Computed values

MoHfSi4 [P4/mmm] by GGA-PBEsol → N(E) within ~0.2 eV of EF 0.275 states/eV per atom, Voigt–Reuss–Hill shear modulus 134.3 GPa, Hill Young's modulus EH 321.1 GPa, second-order elastic constant C11 288.4 GPa, second-order elastic constant C12 123.8 GPa, second-order elastic constant C13 101.5 GPa